Simulation summary

rMS-RPBEl gives copper at the gold position (Cu(Au)) in InAuNi2 [P4/mmm] (1 in every 8 substituted) (remark: doubtful: the average over energy may be far from the value at the Fermi level itself, and can even change the other way) an electronic density of states near the Fermi level (within about 0.4 eV) of 0.603 states/eV per atom.
rev-vdW-DF2 predicts that MgYAg6 [C2/m] has an electronic density of states near the Fermi level (within about 0.4 eV) of 0.384 states/eV per atom.
r²SCAN+rVV10 gives AuNiY [P21/c] an electronic density of states near the Fermi level (within about 0.4 eV) of 0.628 states/eV per atom.
PBEsol predicts that zirconium at the hafnium position (Zr(Hf)) in Ga2Pd4HfSc [P-6m2] (1 in every 4 substituted) has an electronic density of states near the Fermi level (within about 0.4 eV) of 0.541 states/eV per atom.
r2SCAN gives niobium at the tantalum position (Nb(Ta)) in Ir3TaLa2Si4 [P-4m2] (1 in every 4 substituted) an electronic density of states near the Fermi level (within about 0.4 eV) of 0.555 states/eV per atom.
optPBE-vdW gives a neutral Co vacancy (next to 8 Co and 4 Fe) in FeCo2Pt [P4mm] (32-atom cell) an electronic density of states near the Fermi level (within about 0.4 eV) of 1.056 states/eV per atom, a spin polarization P close to the Fermi level of -48.77 %, a cell spin magnetic moment of 48.72 Bohr magnetons and a maximum local spin moment of 2.732 Bohr magnetons.
PBEsol gives manganese at the cobalt position (Mn(Co)) in NiCoAs [F-43m] (1 in every 8 substituted) an electronic density of states near the Fermi level (within about 0.4 eV) of 0.642 states/eV per atom.
AM05 predicts that In3Y10Te3 [P-62m] has an electronic density of states near the Fermi level (within about 0.4 eV) of 0.834 states/eV per atom.
r2SCAN gives Y8SbB18 [C2/m] (closely spaced impurity pair) an electronic density of states near the Fermi level (within about 0.4 eV) of 0.242 states/eV per atom.
PBEsol predicts that Y3CoNi2 [P4/mmm] has an electronic density of states near the Fermi level (within about 0.4 eV) of 0.668 states/eV per atom, a spin polarization P close to the Fermi level of -2.31 % and a maximum local spin moment of 0.599 Bohr magnetons.
optB88-vdW predicts that Sr3Au2Al7 [R-3m] has an electronic density of states near the Fermi level (within about 0.4 eV) of 0.405 states/eV per atom.
PBEsol predicts that neutral antisite copper on the magnesium sublattice (Cu(Mg)) (12-fold site) in CuScMg2 [P4mm] (32 atoms/cell) has an electronic density of states near the Fermi level (within about 0.4 eV) of 0.649 states/eV per atom.
r2SCAN gives neutral antisite zirconium on the titanium sublattice (Zr(Ti)) (site 1 of 4) in NbTi4ZrN6 [P3m1] (48 atoms/cell) (remark: doubtful: the cells may differ in a second way, such as a distortion that only some of them made, so their differences needn't come from the stated change) an electronic density of states near the Fermi level (within about 0.4 eV) of 0.389 states/eV per atom.
r2SCAN gives PtTe [R-3m] an electronic density of states near the Fermi level (within about 0.4 eV) of 0.420 states/eV per atom.
GAM gives In substituting for Sn (site 2 of 2) in CuSn2Sb3 [Cc] (1 in 12) an electronic density of states near the Fermi level (within about 0.4 eV) of 0.197 states/eV per atom.
PBEsol gives chromium at the iron position (Cr(Fe)) in FeNbB4 [P6/mmm] (1 in every 4 substituted) an electronic density of states near the Fermi level (within about 0.4 eV) of 0.374 states/eV per atom, a spin polarization P close to the Fermi level of -18.34 %, a cell spin magnetic moment of 3.59 Bohr magnetons and a maximum local spin moment of 1.530 Bohr magnetons.
N12 predicts that NiCuV2 [C2/m] has an electronic density of states near the Fermi level (within about 0.4 eV) of 1.119 states/eV per atom.
r²SCAN+SOC gives Al4Pt3Rh [R3] an electronic density of states near the Fermi level (within about 0.4 eV) of 0.395 states/eV per atom.
HISS predicts that Bi6CaSr [P4/mmm] (remark: doubtful) has an electronic density of states near the Fermi level (within about 0.4 eV) of 0.467 states/eV per atom.
PBEsol predicts that germanium at the antimony position (Ge(Sb)) in InCa3NSb2 [Immm] (1 in every 10 substituted) has an electronic density of states near the Fermi level (within about 0.4 eV) of 0.270 states/eV per atom.
rVV10 predicts that phosphorus at the sulfur position (P(S)) (site 3 of 3) in WTa2S5Se [Cm] (1 in every 20 substituted) has an electronic density of states near the Fermi level (within about 0.4 eV) of 0.580 states/eV per atom.
mBEEF gives neutral antisite chromium on the gallium sublattice (Cr(Ga)) in Al2GaCr [I4/mmm] (32 atoms/cell) an electronic density of states near the Fermi level (within about 0.4 eV) of 0.347 states/eV per atom, a spin polarization P close to the Fermi level of 9.35 %, a cell spin magnetic moment of 3.305 Bohr magnetons and a maximum local spin moment of 3.383 Bohr magnetons.
r2SCAN predicts that a neutral Co vacancy (site 2 of 8) in TaNbW2Co12 [Pmm2] (32-atom cell) has an electronic density of states near the Fermi level (within about 0.4 eV) of 0.627 states/eV per atom, a spin polarization P close to the Fermi level of -19.35 %, a cell spin magnetic moment of 10.68 Bohr magnetons and a maximum local spin moment of 1.088 Bohr magnetons.
HISS predicts that P substituting for Bi in Y4GeBiSe2 [P2/m] (1 in 4) has an electronic density of states near the Fermi level (within about 0.4 eV) of 0.219 states/eV per atom.